Simulation summary

Ta-substituted 2H-WSe2 (P63/mmc, 12.5% of the W sublattice, 2.0×10²¹ dopants/cm³), layered bulk crystal, periodic neutral dopants, pristine r2SCAN+rVV10 cell, no SOC by HSE06 on r²SCAN+rVV10 geometries (remark: this method missed its lab check) => optical effective mass along c of the undoped host in the rigid-band approximation at the same hole concentration 1.50 m_0, m*_opt ⊥ c (rigid-band model of the undoped host at the same hole density) 0.687 m_0
Si3Ge in the P-4m2 structure with 4.17% As occupancy of the Si sublattice (1.5×10²¹ cm⁻³), ordered alloy, periodic array of neutral dopants, site beside 2 Si and 2 Ge, at the undoped r2SCAN lattice, site symmetry mm2, no spin-orbit coupling by TASK on r²SCAN geometries (remark: the same calculation in HSE06 missed its lab check; another form is close in energy, and other methods may prefer it) => c-axis electron conductivity mass of the pristine host under equivalent rigid-band n-type doping 0.487 m_0, Drude effective mass transverse to the c axis of the dopant-free host with the same number of electrons in rigid bands 0.438 m_0
Si3Ge (P-4m2) doped with 7.5×10²⁰ cm⁻³ phosphorus (2.08% of the Si sites), ordered alloy, periodic array of neutral dopants, site beside 4 Si, at the undoped r2SCAN lattice, site symmetry -42m, no spin-orbit coupling by LAK on r²SCAN geometries (remark: the same calculation in HSE06 missed its lab check; another form is close in energy, and other methods may prefer it) => c-axis electron conductivity mass of the pristine host under equivalent rigid-band n-type doping 0.439 m_0, Drude effective mass transverse to the c axis of the dopant-free host with the same number of electrons in rigid bands 0.465 m_0
P42/mnm SnO2 with [Cl_O] = 1.7×10²¹ cm⁻³ (3.12% of O sites), ordered neutral dopants, lattice constants fixed at pristine r2SCAN values, dopant site symmetry mm2, SOC neglected by HSE06 on r²SCAN geometries (remark: this method missed its lab check; another form is close in energy, and other methods may prefer it) => c-axis electron conductivity mass of the pristine host under equivalent rigid-band n-type doping 0.376 m_0, Drude effective mass transverse to the c axis of the dopant-free host with the same number of electrons in rigid bands 0.463 m_0
4H-SiC (P63mc) with a substitutional P concentration of 3.0×10²¹/cm³ (6.25% of Si lattice sites), r2SCAN cell dimensions of the dopant-free crystal, periodic neutral dopants, k site 4-fold coordinated by C, local point group 3m, spin-orbit effects excluded by LAK on r²SCAN geometries (remark: the same calculation in HSE06 missed its lab check; another form is close in energy, and other methods may prefer it) => c-axis electron conductivity mass of the pristine host under equivalent rigid-band n-type doping 1.39 m_0, Drude effective mass transverse to the c axis of the dopant-free host with the same number of electrons in rigid bands 0.398 m_0
InGaZnO4 (R3m) with Sn on 6.25% of the Ga sites (7.7×10²⁰ cm⁻³), crystal with Ga and Zn in separate layers, periodic array of neutral dopants, at the undoped r2SCAN lattice, no spin-orbit coupling by r²SCAN (remark: the same calculation in HSE06 missed its lab check) => c-axis electron conductivity mass of the pristine host under equivalent rigid-band n-type doping 0.395 m_0, Drude effective mass transverse to the c axis of the dopant-free host with the same number of electrons in rigid bands 0.389 m_0
R3m phase of InGaZnO4 with titanium impurities occupying 6.25% of the gallium lattice sites (7.7×10²⁰ per cm³), crystal with separate Ga and Zn layers, neutral dopants in a periodic supercell, undoped r2SCAN lattice parameters, without SOC by LAK on r²SCAN geometries (remark: the same calculation in HSE06 missed its lab check) => c-axis electron conductivity mass of the pristine host under equivalent rigid-band n-type doping 0.400 m_0, Drude effective mass transverse to the c axis of the dopant-free host with the same number of electrons in rigid bands 0.391 m_0
Zr-substituted InGaZnO4 (R3m, 11.1% of the Ga sublattice, 1.4×10²¹ cm⁻³), crystal with separate Ga and Zn layers, neutral dopants in a periodic supercell, undoped r2SCAN lattice parameters, without SOC by LAK on r²SCAN geometries (remark: the same calculation in HSE06 missed its lab check) => c-axis electron conductivity mass of the pristine host under equivalent rigid-band n-type doping 0.518 m_0, Drude effective mass transverse to the c axis of the dopant-free host with the same number of electrons in rigid bands 0.444 m_0